First-principles data

With DFT (r2SCAN), we obtain for a Zn atom (neighbours O at 1.91, 1.96 and 1.96 Å; nearest metal Ga at 2.84 Å; 1.73 Å from the defect) at an O vacancy (charge +1; the missing O was bonded to 1 In, 1 Ga and 1 Zn; nearest metals Ga at 1.6 Å, Zn at 1.7 Å, In at 2.3 Å, Zn at 3.4 Å and In at 3.5 Å) in amorphous mixed oxide of indium, gallium and zinc in the atomic proportions 5:1:3 (remark: a learned potential made the glass; it may ionize in a larger cell; this form is never the stable one in HSE06) a s-orbital spin population in the atom's PAW sphere of 0.027 electrons, a spin-up minus spin-down p occupancy of the atom's PAW sphere of 0.040 electrons and a l = 2 spin population in the atom's PAW augmentation sphere of 0.016 electrons. With LAK on r2SCAN geometries, we obtain for an In atom (neighbours O at 2.06, 2.06, 2.20, 2.23 and 2.28 Å; nearest metal Zn at 2.98 Å; 7.25 Å from the defect) at an O vacancy holding one H (charge 0; as H on metal; the missing O was bonded to 2 In and 2 Zn; nearest metals Zn at 1.9 Å, In at 2.1 Å, In at 2.3 Å, Zn at 2.4 Å and Ga at 2.7 Å) in amorphous mixed oxide of indium, gallium and zinc in the atomic proportions 2:1:2 (remark: a learned potential made the glass; it may ionize in a larger cell; this form is never the stable one in HSE06) a s-orbital spin population in the atom's PAW sphere of 0.003 electrons, a spin-up minus spin-down p occupancy of the atom's PAW sphere of 0.001 electrons and a l = 2 spin population in the atom's PAW augmentation sphere of 0.000 electrons. With HSE06 on r2SCAN geometries, we obtain for an O atom (neighbours Zn at 1.90 Å (which has 4 O), Zn at 1.92 Å (4 O), Zn at 1.95 Å (3 O), Zn at 2.07 Å (4 O); 3.65 Å from the defect) at an O vacancy holding one H (charge 0; as H on metal; the missing O was bonded to 1 Ga and 3 Zn; nearest metals Ga at 1.8 Å, Zn at 2.1 Å, Zn at 2.2 Å, Zn at 3.0 Å and Ga at 3.3 Å) in gallium zinc oxide (amorphous, 1 Ga per 2 Zn) (remark: a learned potential made the glass; this form is never the stable one in HSE06) a s-orbital spin population in the atom's PAW sphere of 0.005 electrons and a spin-up minus spin-down p occupancy of the atom's PAW sphere of 0.039 electrons. With DFT (r2SCAN), we obtain for a Ga atom (neighbours O at 1.82, 1.83 and 1.91 Å; nearest metal Zn at 2.96 Å; 1.91 Å from the defect) with the most spin in its sphere at an O vacancy (charge +1; the missing O was bonded to 1 In, 2 Ga and 1 Zn; nearest metals Ga at 1.9 Å, Ga at 2.1 Å, In at 2.3 Å, Zn at 2.5 Å and Ga at 2.9 Å) in low-density non-crystalline InGaZnO4 (mass density 4.75 g/cm³) (remark: a learned potential made the glass; this form is never the stable one in HSE06) a s-orbital spin population in the atom's PAW sphere of 0.118 electrons, a spin-up minus spin-down p occupancy of the atom's PAW sphere of 0.099 electrons and a l = 2 spin population in the atom's PAW augmentation sphere of 0.003 electrons. Calculations on an H atom (neighbours Zn at 1.67 Å (which has 4 O), In at 1.94 Å (4 O); nearest O at 2.53 and 2.73 Å; H at 2.11 Å) at an O vacancy holding two H (charge +1; as two H on metals; the missing O was bonded to 1 In, 1 Ga and 2 Zn; nearest metals In at 1.8 Å, Zn at 2.2 Å, Zn at 2.2 Å, Ga at 2.3 Å and Zn at 3.5 Å) in amorphous mixed oxide of indium, gallium and zinc in the atomic proportions 2:1:1 with HSE06 on r2SCAN geometries (remark: a learned potential made the glass; the structure isn't a minimum in HSE06; this form is never the stable one in HSE06) yield a s-orbital spin population in the atom's PAW sphere of 0.151 electrons. With HSE06 on r2SCAN geometries, we obtain for an H atom (no metal; nearest O at 2.38 and 2.60 Å) with the most spin in its sphere at interstitial H (charge 0; as unbonded H; nearest metals Ga at 2.6 Å, Ga at 2.9 Å, Ga at 2.9 Å, Ga at 2.9 Å and Ga at 3.0 Å) in amorphous Ga2O3 (remark: a learned potential made the glass; the structure isn't a minimum in HSE06; this form is never the stable one in HSE06) a s-orbital spin population in the atom's PAW sphere of 0.369 electrons. With LAK on r2SCAN geometries, we obtain for an In atom (neighbours O at 2.10, 2.16, 2.18, 2.19, 2.20 and 2.34 Å; nearest metal Zn at 3.11 Å; 3.91 Å from the defect) at interstitial H (charge 0; as H on metal; nearest metals Zn at 1.7 Å, In at 1.8 Å, Zn at 2.7 Å, Ga at 3.3 Å and In at 3.4 Å) in amorphous mixed oxide of indium, gallium and zinc in the atomic proportions 1:1:2 (remark: a learned potential made the glass; the structure isn't a minimum in HSE06; this form is never the stable one in HSE06) a s-orbital spin population in the atom's PAW sphere of -0.004 electrons, a spin-up minus spin-down p occupancy of the atom's PAW sphere of -0.004 electrons and a l = 2 spin population in the atom's PAW augmentation sphere of 0.003 electrons. Calculations on an In atom (neighbours O at 2.05, 2.14, 2.16, 2.16 and 2.26 Å; nearest metal Ga at 2.97 Å; 2.91 Å from the defect) at interstitial H (charge 0; as H on metal; nearest metals Ga at 1.7 Å, Ga at 2.7 Å, In at 2.9 Å, Ga at 3.0 Å and Ga at 3.1 Å) in amorphous In-Ga-Zn oxide (In:Ga:Zn = 1:2:1) with DFT (r2SCAN) (remark: a learned potential made the glass; this form is never the stable one in HSE06) yield a s-orbital spin population in the atom's PAW sphere of -0.001 electrons, a spin-up minus spin-down p occupancy of the atom's PAW sphere of -0.001 electrons and a l = 2 spin population in the atom's PAW augmentation sphere of 0.000 electrons. With DFT (r2SCAN), we obtain for a Zn atom (neighbours O at 1.94, 1.95, 1.98 and 2.11 Å; H at 1.90 Å; nearest metal Zn at 2.69 Å; 1.9 Å from the defect) at interstitial H (charge 0; as H on metal; nearest metals Zn at 1.7 Å, Zn at 1.9 Å, Ga at 3.1 Å, Zn at 3.4 Å and Ga at 3.6 Å) in gallium zinc oxide (amorphous, 1 Ga per 1 Zn) (remark: a learned potential made the glass; the structure isn't a minimum in HSE06; this form is never the stable one in HSE06) a s-orbital spin population in the atom's PAW sphere of -0.010 electrons, a spin-up minus spin-down p occupancy of the atom's PAW sphere of -0.009 electrons and a l = 2 spin population in the atom's PAW augmentation sphere of 0.060 electrons. With LAK on r2SCAN geometries, we obtain for an O atom (neighbours Zn at 1.99 Å (which has 4 O), Zn at 2.02 Å (4 O), Zn at 2.07 Å (4 O), In at 2.11 Å (5 O); 2.87 Å from the defect) at an O vacancy (charge +1; the missing O was bonded to 4 In; nearest metals In at 1.9 Å, In at 2.2 Å, In at 2.7 Å, In at 2.7 Å and Zn at 3.1 Å) in indium zinc oxide (amorphous, 1 In per 1 Zn) (remark: a learned potential made the glass; it may ionize in a larger cell; this form is never the stable one in HSE06) a s-orbital spin population in the atom's PAW sphere of 0.007 electrons and a spin-up minus spin-down p occupancy of the atom's PAW sphere of 0.061 electrons. Calculations on a Ga atom (neighbours O at 1.79, 1.82, 1.89 and 1.90 Å; nearest metal Ga at 2.89 Å; 4.61 Å from the defect) at an O vacancy holding two H (charge +1; as H2; the missing O was bonded to 3 Ga; nearest metals Ga at 1.7 Å, Ga at 2.6 Å, Ga at 2.8 Å, Ga at 2.9 Å and Ga at 3.4 Å) in gallium zinc oxide (amorphous, 5 Ga per 1 Zn) with DFT (r2SCAN) (remark: a learned potential made the glass; this form is never the stable one in HSE06) yield a s-orbital spin population in the atom's PAW sphere of 0.001 electrons, a spin-up minus spin-down p occupancy of the atom's PAW sphere of 0.001 electrons and a l = 2 spin population in the atom's PAW augmentation sphere of 0.000 electrons. With DFT (r2SCAN), we obtain for a Zn atom (neighbours O at 1.93, 1.98, 2.01, 2.22 and 2.37 Å; nearest metal Zn at 3.03 Å; 3.54 Å from the defect) at interstitial H (charge 0; as H on metal; nearest metals Zn at 1.6 Å, Zn at 1.8 Å, Zn at 2.4 Å, Zn at 3.2 Å and Zn at 3.3 Å) in amorphous mixed oxide of indium, gallium and zinc in the atomic proportions 5:1:6 (remark: a learned potential made the glass; the structure isn't a minimum in HSE06; this form is never the stable one in HSE06) a s-orbital spin population in the atom's PAW sphere of -0.002 electrons, a spin-up minus spin-down p occupancy of the atom's PAW sphere of -0.001 electrons and a l = 2 spin population in the atom's PAW augmentation sphere of 0.010 electrons.